- a-InZnO (In:Zn = 5:1), O atom (bonded to 4 In; 3.03 Å from the defect) (the lower in coupling of 2 such) at an O vacancy holding one H (charge +1; as H on metal; the missing O was bonded to 3 In and 1 Zn; nearest metals In at 2.0 Å, Zn at 2.5 Å, In at 2.6 Å, In at 2.8 Å and In at 3.0 Å): LAK on r²SCAN geometries (remark: such values missed their lab check; a learned potential made the glass) ¹⁷O quadrupole coupling C_Q (eQV_zz/h) 1.18 MHz
- m-HfO$_2$, Co$_{i}$, charge +1, spin 1, about Ci symmetry, nucleus: Co with 4 O at 2.00 to 2.04 Å and 2 Hf at 2.48 Å, part of the defect and with the most spin: DFT-HSE06 N↑ − N↓ in the atom's Voronoi cell 1.917 electrons, s contribution to the site's PAW-sphere spin magnetisation 0.011 electrons, p-orbital spin population in the atom's PAW sphere 0.005 electrons, integrated d spin density inside the atomic PAW sphere 1.886 electrons
- H2 adsorbed on Ru(10-15) precovered with 11.8 O per nm², 1.35 nm² cell: optB88-vdW//rev-vdW-DF2 (remark: the same calculation in rev-vdW-DF2 missed its lab check on clean surfaces; the search may have missed a lower arrangement of the layer) surface binding energy of the adsorbate, E$_b$ (negative if bound) -0.25 eV
- Cu monomer on bare TaC(100), unreacted on the surface: r²SCAN+rVV10 (remark: this method missed its lab check) −E$_{ads}$, relative to the free atom (positive for stable adsorption) 2.55 eV
- Ir1 Zr1 [No. 63], single-crystalline, (010) top surface, I ∥ [100], specularity parameter p = 0 at all surfaces: r²SCAN + a Boltzmann size-effect model (remark: not checked against measurements; its bulk resistivity comes from a calculation that missed its lab check) ρ(295 K) of a square wire, w = h = 5 nm 14.3 uOhm cm, ρ(295 K) of a square wire, w = h = 10 nm 11.1 uOhm cm, ρ(295 K) of a square wire, w = h = 20 nm 9.32 uOhm cm
- N$_2$ on Cl-terminated Si$_{0.5}$Ge$_{0.5}$(100)-(2×1), with one Cl per dimer atom, molecular adsorbate, areal density 0.82 nm⁻²: r²SCAN+rVV10 (remark: one random arrangement of the alloy) deformation energy of the surface 0.00 eV, adsorbate strain energy (distortion/interaction analysis) 0.00 eV, ΔE$_{int}$ of the deformed adsorbate and slab -0.09 eV, ΔE$_c$,nl on adsorption (nonlocal dispersion term) -0.06 eV, ΔZPE_ads 0.01 eV, highest-frequency harmonic mode of the adsorbate 2426 cm-1
- dissociation of adsorbed CpH into adsorbed Cp and H on the Al-terminated Al$_3$Ta(110) surface: harmonic transition-state theory on r²SCAN+rVV10//rev-vdW-DF2 (remark: the same calculation in rev-vdW-DF2 missed its lab check on barriers; a lower minimum than the products' lies just after the saddle) log10(k$_{rev}$/s⁻¹) at 300 °C, per site at unit coverages 7.0
- gaseous TiCl2(NH2), name: amidodichlorotitanium: ωB97X-D3(BJ) Hirshfeld charge on Ti 0.51 e, Hirshfeld partial charge on each chlorine atom -0.21 e, net Hirshfeld charge on the amido (NH2) group -0.09 e, Hirshfeld spin on Ti 1.00, Hirshfeld N$_α$ − N$_β$ for each Cl atom 0.01, Hirshfeld ρ$_{spin}$(NH2) -0.01
- Bi2 Rh3 S2 [No. 12], r2SCAN-relaxed structure, c < b < a: r²SCAN with spin–orbit coupling v$_F$ (Fermi-surface average) 3.09 ×10⁵ m/s
- amorphous phase of LaAlO$_3$, reaction La-O + NH3 → La-NH2 + H-O of one molecule with one La-O bond, at one 2.37 Å bond picked for a low product, with the attacked La bonded to 6 O, and the leaving O to 4 La at angles of 96°, 115° and 138° to the bond: r²SCAN+rVV10 (remark: barely checked against measurements; a learned potential made the glass; other bonds change too; probably about 0.2 eV too low, to judge by coupled cluster on molecules; the search is unsure in glasses with a metal; includes the molecule's move from another atom, where it may react more easily; the attacked bond doesn't fully break) activation energy E$_a$ from the lowest-energy pre-reaction state at the bond 1.78 eV
- near-interface V_Si in the Si(001)/SiO$_2$ system, interface model 3, 8.8 Å into the Si from interface 2, Si coordination 4: DFT-r2SCAN (remark: one site in one model; shallow levels aren't counted; the defect moves or rebonds away from this site) stable charge state at the Si VBM 0.00 e, thermodynamically stable charge state for E$_F$ at the Si CBM -1 e
- polar orthorhombic (Pca21) HfO2 with Gd on 6.25% of the cation sites and Ta on 6.25% of the cation sites, stress-free, one quasi-random Hf28Gd2Ta2O64 cell: r²SCAN+rVV10 (remark: not checked against measurements) mean high-frequency relative permittivity 4.77
- Al(CH$_3$)$_2$(ads) → Al(CH$_3$)(ads) + CH$_3$(ads) on Rh(111): harmonic transition-state theory on RPBE//rev-vdW-DF2 (remark: no saddle was found on the path) log10 of the forward rate constant in s⁻¹ at 200 °C 12.7, log10 of the forward rate constant in s⁻¹ at 300 °C 12.8, log10 of the forward rate constant in s⁻¹ at 400 °C 12.9, log10(k$_{rev}$/s⁻¹) at 300 °C, per site at unit coverages 12.0
- Mo(110)/wz-Al$_{0.67}$Sc$_{0.33}$N(0001)/Mo(110) heterostructure under short-circuit conditions, 8 cation planes thick, ordered alloy with zigzag chains of the rarer cation, bcc Mo strained to fit the film, abrupt single-domain model, at the interface that the polarization points away from: r²SCAN+rVV10 (remark: not checked against measurements) out-of-plane separation Δz between the film's outermost cations and the electrode's terminating plane 2.55 Å, first-layer buckling of the electrode 0.28 Å, area-normalized Bader charge of the adjacent half-electrode 3.40 e/nm², mean N Bader charge (outermost N sites of the film) -2.01 e, Δz$_{max}$ of the film's N beyond its outermost cations 0.86 Å
- amorphous InGaZnO$_4$ with a surface OH density of 6.9 nm⁻², N atom (bonded to 2 C and Zr; accepting an H bond from O; one of 3 alike) of intact adsorbed Zr(NMe2)4, θ = 0.86 nm⁻²: HSE06 ΔSCF on r²SCAN+rVV10 geometries (remark: not checked against measurements; one small patch, and a learned potential made the glass; the surface is metastable, as it has a lower form; at best metastable, as a reacted form is lower) core-level shift (CLS) of N 1s relative to N with 2 C and one Zr as bonded neighbours in the isolated Zr(NMe2)4 molecule -0.15 eV
- Sr$_4$Ti$_3$O$_{10}$ (Ruddlesden-Popper), (001) film at +1% biaxial strain, space group Fmm2, the ideal Ruddlesden-Popper cell's axes a ≤ b, single domain at 0 K and fixed strain: DFT-PBEsol (remark: the same calculation in r2SCAN+rVV10 missed its lab check; functionals disagree on whether it's polar; the cell is polar, so this may be a frozen ferroelectric's response; its symmetry isn't settled) secant permittivity along the film normal between ±1 MV/cm 35.1, induced out-of-plane polarisation at a field of 1 MV/cm 3.02 μC/cm2, energy density ∫E dP on charging to 1 MV/cm along the surface normal 1.51 J/cm³